DFT results

| compound | symmetry | theory | Im ε_inter at ħω = 3 eV | Im ε_inter at ħω = 5 eV |
|---|---|---|---|---|
| Au₂MgNi | P4/mmm | r2SCAN meta-GGA | 13 | 5.0 |